Simulation summary

DFT-PBEsol gives a neutral yttrium-on-indium antisite (site 2 of 2) in GaAl2In2Y3N8 (Cm, No. 8) (32 atoms per supercell, pure elements as reference) a defect formation energy of -3.94 eV.